HSE06 configuration-coordinate curves (equal parabolas), with PBE+U band edges corrected to HSE06 run on C impurity in Al12Ga24N36 finished: hole capture barrier height = 0.339 eV
PBEsol line-up and work functions (HSE06 valence edge cancels) run on Ca on ZnS-capped GaP(110) (cap thickness: 2 atomic layers) finished: Schottky pinning parameter S = 0.23
r2SCAN+rVV10 run on Ba2Ir2BBr2 (I4/mmm) (remark: the magnetic order is undecided) finished: total magnetic moment per atom = 0.04 μB per atom
r2SCAN run on LaErAl4 (P-3m1) finished: mean atomic volume = 21.0 Å³/atom
r2SCAN, against HSE06's band edges run on AgO8SbV2 (C2/m, monoclinic), nitrogen replacing oxygen finished: acceptor level position above Ev = 1.37 eV, distance of the deepest charge transition level from the closer band edge = 1.37 eV
r2SCAN run on monoclinic FOSc (P21/c, monoclinic) finished: high-frequency dielectric constant ε∞ (r2SCAN) = 3.51
VASP (PBEsol with hybrid band edges) run on magnesium-doped GaN with a dopant concentration of 10^15 cm⁻³, grown at 750 °C with anion share 1 and a hydrogen partial pressure of 10^−2 bar (remark: hydrogen from H2 or its compound with the anion, whichever gives it the lower chemical potential) finished: acceptor level measured from the valence-band edge = 0.529 eV
r2SCAN+U run on FeLi3O4 (Cmmm, orthorhombic) finished: maximum atomic magnetic moment μ_max = 2.53 Bohr magnetons, magnetization = 0.00 T, absolute value of the spin polarization at EF = 0.0 %, energy by which FM order is favored over the best competing order = -5 meV per magnetic atom
r2SCAN run on Al11LaN2O17Si (Cmc21, orthorhombic) finished: mean atomic volume = 9.2 Å³/atom
r2SCAN+rVV10 run on As3NaRbRu3 (P4mm, tetragonal) finished: total magnetic moment per atom = 0.00 μB per atom
r2SCAN run on Er2NiSn6 (Cmmm, orthorhombic) finished: mean atomic volume = 23.8 Å³/atom
HSE (33% exact exchange) with PBEsol spin-orbit shift run on GaSb doped to 10^20.37 cm⁻³ with zinc, grown at 700 °C in 10^−1 bar of hydrogen with the anion chemical potential a fraction 0.6 of the way from the anion-poor to the anion-rich limit, and subsequently annealed at 400 °C finished: acceptor level measured from the valence-band edge = 0.0106 eV
Our DFT code (r2SCAN) run on 4H-SiC:Al ([Al] = 10^20.1 cm⁻³, growth temperature 2100 °C, anion share 1) finished: log10 of the hole concentration in cm⁻³ = 19.57, log10 of the compensating charge concentration in cm⁻³ = 15.38, supersaturation of the dopant = -0.485 eV
r2SCAN run on Ga2Pd6Pr3 (Fmm2, orthorhombic) (remark: 4f moments left out) finished: total magnetic moment per atom = 0.00 μB per atom
PBEsol run on cadmium thiogallate (CdGa2S4) finished: total magnetic moment per atom = 0.00 μB per atom
optB86b-vdW run on GeI2Y2 (R-3m, rhombohedral) finished: total magnetic moment per atom = 0.00 μB per atom